The H_i–Zn_Si center in silicon-I (charge 0, C1 but nearly Cs symmetry) was studied in PBEsol at r2SCAN's lattice, where its length of the H–Si bond at the defect center in a supercell of 64 lattice sites with single-k-point sampling equals 1.556 Å.